DFT results

[DFT-PBEsol] clean p(2×2)-reconstructed Si(100) surface with asymmetric dimers, band of the Hf-N stretch of N bonded to two C and Hf (mixed with the rock of CH3 bonded to C; skeletal bend at N bonded to two C and Hf; 2 modes per cell) at the reacting site after the step Hf(NEtMe)4 → Hf(NEtMe)3* + NEtMe*, cell covering 1.2 square nanometres (remark: not checked against measurements; the product may have lower forms; rough, from few k-points): infrared intensity (per cell, summed over both in-plane directions) = 74 km/mol